Computed values

crystal & system & theory & remark & number of contacts per unit area between film Zr and electrode V atoms [per nm²] & minimum distance between Zr in the film and V in the electrode [Å] & ⟨d⟩ of Zr(film)–V(electrode) contacts [Å] \\
\hline
a shorted capacitor of polar (Pca21) Hf0.5Zr0.5O2 (001) between V-ended VN(111) electrodes & 8 cation planes thick, ordered alloy, rock-salt VN strained to fit the film, abrupt single-domain model, polarization counted from cubic fluorite, at the interface that the polarization points away from & r2SCAN+rVV10 & not checked against measurements & 12.6 & 2.89 & 3.40 \\